We ran revPBE on orthorhombic La<sub>2</sub>PtAlPb<sub>2</sub> (space group #44) and found that its D(E) averaged from about 0.2 eV below to about 0.2 eV above E<sub>F</sub> is 0.679 states/eV per atom.
We ran MS2 on monoclinic HfZr<sub>3</sub>Si<sub>4</sub> (space group #6) and found that its D(E) averaged from about 0.2 eV below to about 0.2 eV above E<sub>F</sub> is 0.238 states/eV per atom.
We ran GGA-PBE on hexagonal WZrS<sub>2</sub>Te<sub>2</sub> (space group #187) (+1% biaxial strain in the (0001) plane) and found that its D(E) averaged from about 0.2 eV below to about 0.2 eV above E<sub>F</sub> is 0.493 states/eV per atom.
We ran RPBE on tetragonal AgCuCo (space group #107) (at 3 GPa) and found that its D(E) averaged from about 0.2 eV below to about 0.2 eV above E<sub>F</sub> is 0.956 states/eV per atom, its mean Fermi speed is 3.137 10⁵ m/s, its near-E<sub>F</sub> spin polarization is -69.68 % and its maximum local spin moment is 1.694 μB.
When monoclinic TiAl (space group #10) is calculated with r²SCAN, the D(E) averaged from about 0.2 eV below to about 0.2 eV above E<sub>F</sub> is 0.650 states/eV per atom.
When Hf2MoCN2 (space group #44) is calculated with GGA-PBE, the D(E) averaged from about 0.2 eV below to about 0.2 eV above E<sub>F</sub> is 0.387 states/eV per atom.
When L12 NbRh<sub>3</sub> is calculated with r²SCAN, the D(E) averaged from about 0.2 eV below to about 0.2 eV above E<sub>F</sub> is 0.526 states/eV per atom, the mean Fermi speed is 5.549 10⁵ m/s, the Voigt–Reuss–Hill shear modulus is 157.9 GPa, the E<sub>VRH</sub> is 397.3 GPa, the elastic stiffness c11 is 430.4 GPa and the elastic stiffness c12 is 195.7 GPa.
When tetragonal SiIn (space group #119) is calculated with GGA-PBE, the D(E) averaged from about 0.2 eV below to about 0.2 eV above E<sub>F</sub> is 0.507 states/eV per atom and the mean Fermi speed is 9.975 10⁵ m/s.